Within PBEsol, Sr6GeO8 in Fm-3m, cubic is found to have a static dielectric constant of 15.

Au2HPS4 in P1, triclinic was studied in r2SCAN+D3(BJ), where its static dielectric constant equals 7.